Simulation summary

With PBEsol, we obtain for rutile-phase TiO2 containing 1 Bi and 1 Ta in place of Ti atoms per 8 formula units (stress-free monoclinic cell (Cm), most stable ordering examined, axes of the rutile prototype with a ≤ b, constant-strain values for one domain at 0 K) (remark: the same calculation in r2SCAN+rVV10 missed its lab check; the cell is polar, so this may be a frozen ferroelectric's response; undoped rutile TiO2 comes out much too soft) a lowest principal static dielectric constant of 28.1, an intermediate principal static dielectric constant of 64.3 and a static relative permittivity ε_r (maximum principal value) of 78.6. With LDA, we obtain for rutile-phase TiO2 containing 1 Al and 1 Ta in place of Ti atoms per 8 formula units (single-domain (101) thin film coherent with RuO2, at 0 K and constant strain, energetically preferred among sampled configurations, P1 structure, axes of the rutile parent cell) (remark: the same calculation in r2SCAN+rVV10 missed its lab check; for one orientation of the dopants; undoped rutile TiO2 comes out much too soft) a lowest principal static dielectric constant of 69.6, an intermediate principal static dielectric constant of 83.4 and a static relative permittivity ε_r (maximum principal value) of 142. With PBEsol, we obtain for TiO2 in the rutile structure with Zn on 1 of the Ti sites and 1 O site left vacant in 16 formula units (stress-free monoclinic cell (Cm), most stable ordering examined, axes of the rutile prototype with a ≤ b, constant-strain values for one domain at 0 K) (remark: the same calculation in r2SCAN+rVV10 missed its lab check; the cell is polar, so this may be a frozen ferroelectric's response; undoped rutile TiO2 comes out much too soft) a lowest principal static dielectric constant of 128, an intermediate principal static dielectric constant of 152 and a static relative permittivity ε_r (maximum principal value) of 365. With r2SCAN+rVV10 with PBEsol's Born charges and ε∞, we obtain for rutile-type TiO2 with 1 Sn substituted for Ti per 8 formula units ((001) film at -2% biaxial strain, space group Immm, the ideal rutile cell's axes a ≤ b, single domain at 0 K and fixed strain) (remark: this method missed its lab check; functionals disagree over twofold along one direction; functionals give different space groups; undoped rutile TiO2 comes out much too soft) a lowest principal static dielectric constant of 143, an intermediate principal static dielectric constant of 216 and a static relative permittivity ε_r (maximum principal value) of 820. Calculations on perovskite-phase SrTiO3 with Zr occupying 1 of the Ti sites in 4 formula units (+3% biaxially strained (001) layer, P1 symmetry, pseudocubic setting with a ≤ b, single domain, fixed cell at 0 K) with PBEsol (remark: the same calculation in r2SCAN+rVV10 missed its lab check; a very soft mode makes the permittivity uncertain normal to the film; for one orientation of the dopants; the cell is polar, so this may be a frozen ferroelectric's response; omits the quantum motion that keeps real SrTiO3 non-polar) yield a lowest principal static dielectric constant of 43.1, an intermediate principal static dielectric constant of 62.4 and a static relative permittivity ε_r (maximum principal value) of 124. Calculations on rocksalt MgO with 6 Mg replaced by Be in a supercell of 16 formula units (most favorable arrangement found, cell and ions relaxed, space group P1, pseudo-cubic axes with a ≤ b ≤ c, monodomain fixed-strain response at 0 K) with LDA (remark: the same calculation in r2SCAN+rVV10 missed its lab check; the rock-salt cell is probably only metastable; the rock-salt cell is far from its ideal form; r2SCAN+rVV10 misses the rise in permittivity seen in real (Be,Mg)O films) yield a lowest principal static dielectric constant of 6.49, an intermediate principal static dielectric constant of 7.74 and a static relative permittivity ε_r (maximum principal value) of 16.5. Calculations on RP-phase Ba2TiO4 (stress-free, space group Cmcm, the ideal Ruddlesden-Popper cell's axes a ≤ b, single domain at 0 K and fixed strain) with r2SCAN+rVV10 with PBEsol's Born charges and ε∞ (remark: this method missed its lab check; functionals disagree over twofold along one direction; functionals give different space groups) yield a lowest principal static dielectric constant of 19.7, an intermediate principal static dielectric constant of 75.1 and a static relative permittivity ε_r (maximum principal value) of 122. With PBEsol, we obtain for perovskite-phase SrTiO3 with Ca occupying 3 of the Sr sites in 8 formula units (one quasi-random cell, stress-free, space group Pm, pseudocubic axes a ≤ b ≤ c, single domain at 0 K and fixed strain) (remark: the same calculation in r2SCAN+rVV10 missed its lab check; the perovskite cell's tilts and polarity may come from its cation order; a very soft mode makes the permittivity uncertain along one axis; the cell is polar, so this may be a frozen ferroelectric's response; omits the quantum motion that keeps real SrTiO3 non-polar) a lowest principal static dielectric constant of 85.9, an intermediate principal static dielectric constant of 192 and a static relative permittivity ε_r (maximum principal value) of 700. With PBEsol, we obtain for rutile-type TiO2 with 1 Zr substituted for Ti per 8 formula units ((110) film at -2% biaxial strain, space group Imm2, the ideal rutile cell's axes a ≤ b, single domain at 0 K and fixed strain) (remark: the same calculation in r2SCAN+rVV10 missed its lab check; for one orientation of the dopants; undoped rutile TiO2 comes out much too soft) a lowest principal static dielectric constant of 106, an intermediate principal static dielectric constant of 121 and a static relative permittivity ε_r (maximum principal value) of 136. With LDA, we obtain for rutile TiO2 ((101) film strained 50% of the way to the lattice of MoO2, space group P1, the ideal rutile cell's axes, single domain at 0 K and fixed strain) (remark: the same calculation in r2SCAN+rVV10 missed its lab check; its symmetry isn't settled; undoped rutile TiO2 comes out much too soft) a lowest principal static dielectric constant of 166, an intermediate principal static dielectric constant of 284 and a static relative permittivity ε_r (maximum principal value) of 700. Calculations on dysprosium-doped TiO2 anatase (2 Dy in place of titanium and 1 vacant oxygen site in 8 formula units) (minimum-energy configuration among those examined, no residual stress, sp. gr. P1, anatase parent-cell axes (a ≤ b), monodomain at constant strain and 0 K) with r2SCAN+rVV10 with PBEsol's Born charges and ε∞ (remark: this method missed its lab check; the anatase cell is probably only metastable; the anatase cell is partly reconstructed) yield a lowest principal static dielectric constant of 15.1, an intermediate principal static dielectric constant of 22.3 and a static relative permittivity ε_r (maximum principal value) of 25.0. Calculations on perovskite-phase SrTiO3 with Sn occupying 1 of the Ti sites in 8 formula units (stress-free, space group R3, pseudocubic axes a ≤ b ≤ c, single domain at 0 K and fixed strain) with PBEsol (remark: the same calculation in r2SCAN+rVV10 missed its lab check; the cell is polar, so this may be a frozen ferroelectric's response; omits the quantum motion that keeps real SrTiO3 non-polar) yield a lowest principal static dielectric constant of 94.0, an intermediate principal static dielectric constant of 129 and a static relative permittivity ε_r (maximum principal value) of 129.